Within r2SCAN+rVV10, a neutral Ge atom on In's site in clean InSb(110) surface (surface cell area 1.80 nm²) is found to have a mean length of the Ge atom's bonds to the host (in the top atomic layer) of 2.67 Å, a mean length of the Ge atom's bonds to the host (in the second atomic layer) of 2.74 Å, a mean length of the Ge atom's bonds to the host (in the third atomic layer) of 2.74 Å, a mean length of the Ge atom's bonds to the host (in the fourth atomic layer) of 2.75 Å and a mean length of the Ge atom's bonds to the host (in the sixth atomic layer) of 2.75 Å.